Computed values

With DFT (r2SCAN), we obtain for a peroxide defect formed by hole self-trapping (charge state +2) in low-density a-InGaZnO4 (4.75 g/cm³) (charge +2, as a peroxide ion, with O bonded to In at 2.15 Å, In at 2.52 Å, and O bonded to Ga at 1.96 Å, In at 2.20 Å) (remark: a learned potential made the glass; the holes would rather be in the valence band) a bond length d(O-O) of 1.487 Å, a highest defect-mode frequency in the harmonic, fixed-host approximation of 864 1/cm and an average Bader effective charge of the O in question of -0.71 e.